formula	symmetry	method	result
CrGeOS	R3m, #160	r2SCAN + spin-orbit coupling	Cr orbital moment for magnetization along [1 0.50 −0.01] -0.023 μB
V2RuIr	Cmcm, #63	r2SCAN + spin-orbit coupling	mL(Ir) with spins along the a direction 0.011 μB
Ni2CrSe6	C2/m, #12	r2SCAN + spin-orbit coupling	m_orb(Cr) for M ∥ b -0.015 μB; Ni orbital moment for magnetization along [0.76 0 1] 0.004 μB; Cr orbital moment for magnetization along [0.76 0 1] -0.004 μB
Ca3FeN3	P63/m, #176	r2SCAN + spin-orbit coupling	μ_orb of N (spins ∥ c) 0.007 μB; mL(Fe) with spins along the a direction 0.025 μB
MnTa2Se6	C2/m	r2SCAN + spin-orbit coupling	m_orb(Mn) for M ∥ b 0.020 μB; Mn orbital moment for magnetization along [1 0 −0.56] 0.027 μB; Ta orbital moment for magnetization along [1 0 −0.56] -0.019 μB
Cu4CrTe4	I-42m, #121	r2SCAN + spin-orbit coupling	μ_orb of Cr (spins ∥ c) -0.002 μB; μ_orb of Te (spins ∥ c) 0.012 μB; mL(Cr) with spins along the a direction -0.004 μB; mL(Te) with spins along the a direction 0.013 μB
La2CrO2Se2	P-1, #2	r2SCAN + spin-orbit coupling	Cr orbital moment for magnetization along [1 0.46 −0.59] -0.021 μB; Cr orbital moment for magnetization along [1 −0.37 0.77] -0.014 μB
Co5IrPt6	Immm	r2SCAN + spin-orbit coupling	m_orb(Ir) for M ∥ b 0.138 μB; μ_orb of Ir (spins ∥ c) 0.096 μB
VPd2Au	Cmcm	r2SCAN + spin-orbit coupling	mL(V) with spins along the a direction 0.027 μB; m_orb(V) for M ∥ b 0.015 μB
Pd4Au	Immm, #71	r2SCAN + spin-orbit coupling	mL(Au) with spins along the a direction 0.019 μB
FePt3Al	C2/c, #15	r2SCAN + spin-orbit coupling	m_orb(Fe) for M ∥ b 0.061 μB; m_orb(Al) for M ∥ b -0.003 μB; Fe orbital moment for magnetization along [1 0 0.79] 0.064 μB; Al orbital moment for magnetization along [1 0 0.79] -0.003 μB
Sc2Fe	C2/m, #12	r2SCAN + spin-orbit coupling	Fe orbital moment for magnetization along [0.62 0 1] 0.045 μB; m_orb(Fe) for M ∥ b 0.045 μB
Y2Ni2Pt5Cu	P4/mbm, #127	r2SCAN + spin-orbit coupling	μ_orb of Y (spins ∥ c) -0.003 μB; μ_orb of Ni (spins ∥ c) 0.006 μB; mL(Y) with spins along the a direction 0.001 μB; mL(Ni) with spins along the a direction -0.007 μB; mL(Cu) with spins along the a direction -0.007 μB
VCrB4	P6/mmm	r2SCAN + spin-orbit coupling	μ_orb of Cr (spins ∥ c) -0.016 μB; mL(Cr) with spins along the a direction -0.017 μB
Y2CoRhZn	Imm2, #44	r2SCAN + spin-orbit coupling	Y orbital moment for magnetization along [0.06 0 1] -0.002 μB; Co orbital moment for magnetization along [0.06 0 1] 0.073 μB; Rh orbital moment for magnetization along [0.06 0 1] 0.012 μB; Y orbital moment for magnetization along [1 0 −0.03] -0.004 μB; Co orbital moment for magnetization along [1 0 −0.03] 0.061 μB; Rh orbital moment for magnetization along [1 0 −0.03] 0.007 μB
YFe2As2	I4/mmm, #139	r2SCAN + spin-orbit coupling	Fe orbital moment for magnetization along [110] 0.075 μB; Fe orbital moment for magnetization along [1 −1 0] 0.071 μB
Ti2CoPt2CuZn2	P-4m2, #115	r2SCAN + spin-orbit coupling	μ_orb of Co (spins ∥ c) 0.043 μB; mL(Co) with spins along the a direction 0.043 μB
Fe2MoAl	Fm-3m, #225	r2SCAN + spin-orbit coupling	μ_orb of Fe (spins ∥ c) 0.056 μB
TiNi2Pd3	Cmmm, #65	r2SCAN + spin-orbit coupling	μ_orb of Ti (spins ∥ c) -0.007 μB; μ_orb of Ni (spins ∥ c) 0.038 μB; mL(Ni) with spins along the a direction 0.054 μB
YMn6Co6	Immm, #71	r2SCAN + spin-orbit coupling	μ_orb of Y (spins ∥ c) -0.013 μB; mL(Y) with spins along the a direction -0.009 μB
CrCoRuGa	F-43m, #216	r2SCAN + spin-orbit coupling	Cr orbital moment for magnetization along [1 −1 1] -0.008 μB; Ru orbital moment for magnetization along [1 −1 1] 0.016 μB; Cr orbital moment for magnetization along [110] -0.012 μB; Co orbital moment for magnetization along [110] 0.038 μB; Ru orbital moment for magnetization along [110] 0.006 μB
MnSn2O6	P42/mnm, #136	r2SCAN + spin-orbit coupling	μ_orb of Mn (spins ∥ c) -0.015 μB; mL(Mn) with spins along the a direction -0.018 μB
MnCo3Ga4	P4/mmm, #123	r2SCAN + spin-orbit coupling	μ_orb of Mn (spins ∥ c) 0.023 μB; mL(Mn) with spins along the a direction 0.011 μB
VFeCoNi	Pmmm, #47	r2SCAN + spin-orbit coupling	mL(Fe) with spins along the a direction 0.046 μB; m_orb(Fe) for M ∥ b 0.048 μB